Computed values

Calculations on Sn4AsSeS2 [P2/m] with r2SCAN+rVV10 yield a real relative permittivity (n² − k²) at 633 nm of 16 and an imaginary dielectric function ε2(633 nm) of 43.
Calculations on Ba10Al3Ge7 [P63/mcm] with r2SCAN meta-GGA yield an average Bader charge of Ba of 1.15 e, an average Bader charge of Al of 1.04 e and an average Bader charge of Ge of -2.07 e.